Calculated properties

Task: estimate the HSE06 with spin–orbit coupling result for the Si1−xGex (x = 0.875)/Si1−xGex (x = 0.125) heterojunction on Si0.75Ge0.25(001).
Answer: conduction band offset Ec(Si0.875Ge0.125) − Ec(Si0.125Ge0.875) -0.388 eV, valence band offset Ev(Si0.125Ge0.875) − Ev(Si0.875Ge0.125) 0.730 eV, theoretical bandgap of Si0.125Ge0.875 0.654 eV and theoretical bandgap of Si0.875Ge0.125 0.997 eV

Q: What does HSE06 with spin–orbit coupling give for Hg0.6875Cd0.0625Mg0.25S0.6875Te0.3125/Hg0.0625Zn0.375Mg0.5625Se0.8125Te0.1875 on ZnTe(110)?
A: The conduction band offset Ec(Hg0.0625Zn0.375Mg0.5625Se0.8125Te0.1875) − Ec(Hg0.6875Cd0.0625Mg0.25S0.6875Te0.3125) is 0.996 eV, the valence band offset Ev(Hg0.6875Cd0.0625Mg0.25S0.6875Te0.3125) − Ev(Hg0.0625Zn0.375Mg0.5625Se0.8125Te0.1875) is 0.386 eV, the theoretical bandgap of Hg0.6875Cd0.0625Mg0.25S0.6875Te0.3125 is 0.714 eV and the theoretical bandgap of Hg0.0625Zn0.375Mg0.5625Se0.8125Te0.1875 is 2.10 eV.

Q: What does HSE06 with spin–orbit coupling give for the GaAs1−xSbx (x = 0.5)/InxAl1−xAs (x = 0.4375) heterojunction on In0.9375Ga0.0625P(001)?
A: The conduction band offset Ec(In0.4375Al0.5625As) − Ec(GaAs0.5Sb0.5) is 0.0812 eV, the valence band offset Ev(GaAs0.5Sb0.5) − Ev(In0.4375Al0.5625As) is 0.730 eV, the theoretical bandgap of GaAs0.5Sb0.5 is 0.765 eV and the theoretical bandgap of In0.4375Al0.5625As is 1.58 eV.

Task: estimate the HSE06 with spin–orbit coupling result for the GaSb/Al0.9375Ga0.0625As0.125Sb0.875 heterojunction on GaSb(001).
Answer: conduction band offset Ec(Al0.9375Ga0.0625As0.125Sb0.875) − Ec(GaSb) 0.401 eV, valence band offset Ev(GaSb) − Ev(Al0.9375Ga0.0625As0.125Sb0.875) 0.487 eV, theoretical bandgap of GaSb 0.589 eV and theoretical bandgap of Al0.9375Ga0.0625As0.125Sb0.875 1.48 eV